crystal & symmetry & case & method & remark & result \\
\hline
initially bare amorphous InGaZnO$_4$, then with 0.9 HCl per nm² added & - & recoil ejection of Cl from the surface, outermost Cl atom with 2 Cl-Zn bonds to the surface, 4.865 eV recoil along the outward surface normal, 1.16 nm² cell, 0 K, single trajectory & r²SCAN molecular dynamics & the fragment may still share charge with the slab where its flight was stopped; a learned potential made the glass & pull-back force on Cl at 10.3 fs 1.99 eV/Å; pull-back force on Cl at 22.3 fs 1.99 eV/Å; pull-back force on Cl at 34.3 fs 1.59 eV/Å; pull-back force on Cl at 50.8 fs 1.07 eV/Å; pull-back force on Cl at 68.8 fs 0.66 eV/Å; pull-back force on Cl at 89.8 fs 0.26 eV/Å \\
gaseous ZrCl3(OSiH3) & - & name: trichloro(siloxo)zirconium & binary-encounter-Bethe (BEB) theory on Hartree-Fock orbitals with an ωB97M-V threshold & not checked against measurements & total electron ionization cross section at 12 eV 0.0723 Å²; total electron ionization cross section at 15 eV 1.64 Å² \\
Sr-Ge co-doped wurtzite GaN with 12.5% Sr and 12.5% Ge on the cation sites & - & σ = 0, Ga$_{36}$Sr$_6$Ge$_6$N$_{48}$ SQS (one configuration), lowest path found for P reversal of 48 f.u., no constraint on the path & GGA-PBEsol & not checked against measurements & energy barrier for polarization reversal 88.0 meV per formula unit \\
Ni diffusion along the Σ5(310)[001] STGB in fcc Rh & - & - & GGA-PBEsol & the same calculation in r2SCAN missed its lab check; may depend on the cell's width & nickel interstitial or interstitialcy migration barrier in the [1$\bar{3}$0] direction 1.19 eV \\
In-Ga-Zn oxide (amorphous, 2:1:1 metal atomic ratio) & - & O atom (bonded to 2 In and 2 Zn; 3.39 Å from the defect) at an O vacancy with one H 3.1 Å away (charge -1; as H on metal; the missing O was bonded to 1 Ga and 2 Zn; the metals nearest to the vacant site are Zn at 1.6 Å, Ga at 1.6 Å, Zn at 2.2 Å, Zn at 2.6 Å and In at 3.3 Å) & LAK on r²SCAN geometries & such values missed their lab check; a learned potential made the glass; the structure isn't a minimum in HSE06; it may ionize in a larger cell; metals trap two of the electrons, and in HSE06 such forms are almost never as stable as charge +1 & C_Q(¹⁷O) 2.04 MHz \\
an extra Sn atom in amorphous LaAlO3 & - & Fermi level at mid-gap & DD-PBE0 on r²SCAN geometries & not checked against measurements; a learned potential made the glass & minimum-energy charge state q 2 e \\
In-Ga-Zn oxide (amorphous, 2:1:3 metal atomic ratio) & - & O atom (bonded to 1 In, 1 Ga and 2 Zn; 3.43 Å from the defect) at an O vacancy (charge 0; the missing O was bonded to 2 In and 1 Zn; nearest metals In at 1.7 Å, In at 2.2 Å, Zn at 2.4 Å, In at 3.0 Å and In at 3.1 Å) & r²SCAN & not checked against measurements; a learned potential made the glass; with the core hole its sign may differ & initial-state O 1s core-level binding energy shift relative to the O average in the defect-free film 0.41 eV; defect-induced initial-state shift in the O 1s binding energy of the same atom 0.02 eV \\
amorphous In-Ga-Zn oxide (In:Ga:Zn = 4:1:1) & - & In atom (bonded to 6 O; 2.99 Å from the defect) at interstitial H (charge +1; as a hydroxyl; nearest metals In at 2.7 Å, Zn at 2.7 Å, Zn at 2.8 Å, In at 2.8 Å and In at 2.9 Å) & r²SCAN & such values missed their lab check, which had only other elements; a learned potential made the glass & C_Q (e²qQ/h) of ¹¹⁵In -241 MHz; η (EFG) 0.63 \\
2×2-reconstructed InN(0001) with N adatoms and H termination outside the reaction site & - & reaction CH3* + H* → CH4(g) (recombinative desorption) at an adatom and the nearest rest atom (N-CH3 and In-H), A = 1.30 nm² per surface cell & r²SCAN+rVV10 & a structure isn't fully relaxed & zero-point energy correction to the reaction energy to the separated products 0.00 eV \\
hydroxylated cubic bixbyite Y$_2$O$_3$(111) (initial bridging OH density 3.1 nm⁻²) at an adsorbed HCl coverage of 0.5 nm⁻² & - & surface area of 1.94 nm² per cell & r²SCAN+rVV10 & from a provisional projection & mean ICOHP per H–O bond, added H with 1 O neighbours -9.36 eV; mean ICOBI per H–O bond, added H with 1 O neighbours 0.82 \\
amorphous In-Ga-Zn oxide (In:Ga:Zn = 3:1:1) & - & In atom (neighbours O at 2.07, 2.07, 2.11, 2.19 and 2.22 Å; nearest metal Zn at 3.06 Å; 2.64 Å from the defect) at interstitial H (charge +1; as a hydroxyl; nearest metals In at 2.6 Å, Ga at 2.7 Å, In at 2.7 Å, In at 2.8 Å and In at 2.8 Å) & HSE06 ΔSCF on r²SCAN geometries & not checked against measurements; a learned potential made the glass; without the cell's charged background, about 0.2 eV higher per unit of positive charge & E$_B$(In 3d) − ⟨E$_B$(In 3d, defect-free film)⟩ 0.13 eV \\
diamond (carbon) & - & native carbon interstitial (C$_{i}$), net spin moment: 1 μB for charge -1, 0 μB for charge -2, metastable defect configuration for charge -2 & HSE & one charge would lose its carrier to a band; such barriers missed their lab check, and real ones can be far lower & nonradiative electron capture barrier in the Marcus approximation, charge state -1 before capture 0.10 eV \\
bixbyite In2O3 & Ia-3 & Cd on In's site, charge 0, spin 1/2, on the In site with 6 O at a mean 2.19 Å, about C2 symmetry, nucleus: In with 6 O at 2.13 to 2.24 Å, 2.24 Å from the atom with the most spin, mean of 2 alike & DD-PBE0 on HSE06 geometries & - & net unpaired spin inside the atomic Voronoi polyhedron -0.004 electrons \\
clean, distorted cubic TaN(100) surface & - & Mo atom (in Cl4MoO; bonded to O and 4 Cl, and to N and 2 Ta of the surface) of reacted MoOCl4 (split into Cl4Mo (on N and Ta) and O (on Ta)), at a coverage of 0.65/nm² & r²SCAN ΔSCF on r²SCAN+rVV10 geometries & its lab check passed, but had no case like this; the thin slab distorts; the surface is metastable, as it has a lower form; the slab is probably too thin, so it may be 0.4 eV off; its calibration, in a metal, may not carry over; other products may be lower; less sure for a transition metal in a compound & Mo 3d5/2 binding energy (referenced to the Fermi level, calibrated to one measured line) 228.43 eV \\
GaAs (gallium monoarsenide) & - & vacancy–carbon defect pair (v$_{As}$–C$_{As}$), charge -1, spin 1/2, about C1 symmetry, nucleus: Ga with 4 As at 2.45 to 2.48 Å, 4.09 Å from the atom with the most spin & HSE & this charge is never the stable one & net unpaired spin inside the atomic Voronoi polyhedron 0.029 electrons; s contribution to the site's PAW-sphere spin magnetisation 0.010 electrons; p-orbital spin population in the atom's PAW sphere 0.012 electrons; d-orbital spin population in the atom's PAW sphere 0.003 electrons \\
In-Ga-Zn oxide (amorphous, 10:1:1 metal atomic ratio) & - & O atom (bonded to 4 In; 3.02 Å from the defect) at interstitial H (charge -1; as H on metal; nearest metals In at 1.7 Å, Zn at 2.2 Å, Ga at 3.0 Å, In at 3.1 Å and In at 3.5 Å) & LAK on r²SCAN geometries & such values missed their lab check; a learned potential made the glass; usually not the lowest form at this charge; includes a lasting rearrangement of the glass & C_Q(¹⁷O) -2.96 MHz \\
hydroxylated monoclinic HfO2(001), with 7.6 bridging OH per nm² & - & band of the bend of OH bonded to two Hf (the 3rd highest in wavenumber of 5 such; one mode per cell) at the reacting site after the step O-H* + (O)2HfCl2* → (O)3HfCl* + HCl (earlier: HfCl4 binds at O-H and loses Cl as HCl, then the grafted group loses Cl as HCl to another O-H; one surface proton had also moved), 1.1 nm² cell & GGA-PBEsol & such values missed their lab check in r2SCAN+rVV10; the product may have lower forms & harmonic vibrational frequency 983 cm-1 \\
a-Zr$_2$Al$_2$O$_7$ & - & reaction Zr-O + HBr → Zr-Br + H-O of one molecule with one Zr-O bond, for cleavage of one typical Zr–O bond of length 2.19 Å, Zr center bound to 7 O, departing O bound to 1 Al and 3 Zr, angles at O of 101°, 105° and 114° to the bond & r²SCAN+rVV10 & a learned potential made the glass; other bonds change too; the attacked bond doesn't fully break & reaction-energy zero-point correction ΔZPE (free gas and pristine glass as reference) 0.17 eV \\
one Sr atom on free-standing graphene with a six-atom hole (one ring) whose 6 rim atoms each carry one F & - & - & r²SCAN+rVV10 & this method missed its lab check & transition-state energy relative to the isolated atom, for passage through the sheet -1.46 eV; transition-state energy for passing through the sheet, relative to bulk Sr 0.51 eV; transition-state energy for passing through the sheet, relative to an adatom on the pristine sheet -0.21 eV \\
GaN(10-10), with one NH2 on each top Ga and one H on each top N, after adsorbing 4.1 HCl per nm² & - & reaction HCl(g) → HCl(surface, split or whole), 0.99 nm² cell & rev-vdW-DF2//r²SCAN+rVV10 & not checked against measurements & average reaction energy from zero to this coverage -1.60 eV; mean differential reaction energy over the coverage step from 2.0 per nm² to this coverage -1.57 eV \\
HfZrO4 & Pc & Ta on Hf's site next to interstitial H, net spin 1 μB at charge -1 and 0 μB at charge -2, in a metastable form at charge -1 & HSE & a lower electronic state was found; such energies were too low in their lab check & vertical photoionisation energy for electron release from charge state -2 2.09 eV \\
CaTiO$_3$-based perovskite alloy with 1 Na on the Ca sublattice and 1 Nb on the Ti sublattice per 8 formula units & - & monodomain at 0 K and constant strain, one unstressed quasi-random configuration, SG P1, pseudocubic lattice parameters a ≤ b ≤ c & GGA-PBEsol & the same calculation in r2SCAN+rVV10 missed its lab check; the perovskite cell's tilts and polarity may come from its cation order; the cell is polar, so this may be a frozen ferroelectric's response; r2SCAN+rVV10 overestimates undoped CaTiO3's permittivity & mean zero-frequency dielectric permittivity ε(0) 214; static κ along the a axis 186; static relative permittivity along the b axis 373; static permittivity ε$_c$ 83.9 \\
atomic oxygen adsorbed on molybdenum (321) with C$_6$H$_6$ preadsorbed at 1.2 per nm² & - & in-plane cell area 1.67 nm² & rev-vdW-DF2 & - & d(O_ads–Mo_surf), shortest 1.90 angstrom \\
HfSiO$_4$ (hafnium(IV) silicate) & I4$_1$/amd & nitrogen–nitrogen defect pair (N$_{O}$–N$_{O}$), charge -1, spin 1/2, about C1 symmetry, nucleus: Hf with 7 O at 2.10 to 2.34 Å and 1 N at 2.19 Å, 4.74 Å from the atom with the most spin & HSE & this charge is never the stable one & net unpaired spin inside the atomic Voronoi polyhedron 0.010 electrons; p-orbital spin population in the atom's PAW sphere 0.001 electrons; d-orbital spin population in the atom's PAW sphere 0.008 electrons \\
N(CH$_3$)$_2$ adlayer on Al-terminated Ni$_2$Al$_3$(10$\bar{1}$1) & - & in-plane cell area 1.21 nm² & rev-vdW-DF2 & - & electron work function at a surface coverage of 3.3 nm⁻² 2.79 eV; mean net charge per adsorbate from Bader analysis, coverage 3.3 per nm² -0.93 e; electron work function at a surface coverage of 4.1 nm⁻² 2.90 eV; mean net charge per adsorbate from Bader analysis, coverage 4.1 per nm² -0.90 e; electron work function at a surface coverage of 5.0 nm⁻² 2.87 eV; mean net charge per adsorbate from Bader analysis, coverage 5.0 per nm² -0.90 e \\
NbN (niobium(III) nitride) & P$\bar{6}$m2 & rhodium diffusing by the vacancy mechanism, substituting for Nb, as a complex with a vacant Nb site & RPBE on r²SCAN geometries & the same calculation in r2SCAN missed its lab check & activation energy of diffusion at a fixed vacancy concentration 1.93 eV \\
Ir(CH$_2$CHCH$_2$)(CO)$_3$* dissociation to Ir(CH$_2$CHCH)(CO)$_3$* + H* on NH/Ir(111) with 5.6 NH species/nm² & - & in-plane cell area 1.61 nm² & optB88-vdW//rev-vdW-DF2 & the same calculation in rev-vdW-DF2 missed its lab check on clean surfaces' barriers; the layer has a lower arrangement that the search missed; the barrier may be far too high, as the path may not begin at the reactant's lowest pose; the layer rearranges into a higher form than its reference, and a lower one may exist; the search may have missed a lower arrangement of the layer & E$_a$,app (from the gas-phase reactant) -1.92 eV \\
Ru (elemental ruthenium) & P6$_3$/mmc & Ni randomly substituted for Ru, defect-to-lattice-site ratio 3.1:100, frozen ions, orientationally averaged & LDA + Kubo-Greenwood on PBEsol geometries & - & ρ$_0$ 7.6 μΩ cm; specific residual resistivity of the defects ρ$_0$/c 2.4 μΩ cm per % of sites \\
BN & F-43m & vacancy of N next to interstitial H, charge +1, nearly C3v symmetry, local vibrational mode: the only one, mainly a stretch of B-H & RPBE at r²SCAN's lattice & - & harmonic frequency 2153 cm-1 \\
Si vacancy containing 2 H atoms close to the interface between HfSiO$_4$ and the underlying Si(001) & - & 3.1 Å below the upper HfSiO$_4$/Si(001) interface (interface 1), in the Si & HISS & one site in one model; includes a wider rearrangement of the stack; the defect moves or rebonds away from this site; not checked against measurements & E$_{bind}$(2 H) referenced to free atoms, positive for binding, q = 0 for both initial and final states 5.14 eV; E$_{bind}$(2 H) referenced to free atoms, positive for binding, q = -1 for both initial and final states 5.18 eV; binding energy relative to 2 atomic H (positive if bound), E$_F$ = 0 at the Si VBM 5.14 eV; binding energy relative to 2 free H atoms (positive if bound), Fermi level at mid-gap of Si 5.14 eV; energy gained on binding 2 isolated hydrogen atoms, Fermi level at the CBM of Si 5.14 eV \\
gaseous AlMe2(NHMe) & - & name: dimethyl(methylamido)aluminium & G0W0@ωB97X-D3(BJ)//ωB97X-D3(BJ) & not checked against measurements & vertical ionization energy from occupied level 2 (counted from the HOMO, degenerate levels as one) 10.1 eV; vertical ionization energy from occupied level 3 (counted from the HOMO, degenerate levels as one) 11.3 eV; vertical ionization energy from occupied level 4 (counted from the HOMO, degenerate levels as one) 13.0 eV; vertical ionization energy from occupied level 5 (counted from the HOMO, degenerate levels as one) 13.7 eV; vertical ionization energy from occupied level 6 (counted from the HOMO, degenerate levels as one) 14.5 eV; vertical ionization energy from occupied level 7 (counted from the HOMO, degenerate levels as one) 14.6 eV \\
reaction 5 Ti(CH3)2Cp2(g) + 9 SiH2Cl2(g) → Ti5Si3(s) + 10 CpH(g) + 6 SiHCl3(g) + 10/3 CH3CH2CH3(g) + 8/3 H2(g) & - & - & r²SCAN+rVV10//rev-vdW-DF2 & this method missed its lab check, putting depositions too far uphill & ΔE$_{elec}$ of reaction 1.51 eV; Gibbs free energy of reaction at 200 °C and 1 bar partial pressure of each gas -3.55 eV; Gibbs free energy of reaction at 300 °C and 1 bar partial pressure of each gas -4.64 eV; Gibbs free energy of reaction at 400 °C and 1 bar partial pressure of each gas -5.69 eV \\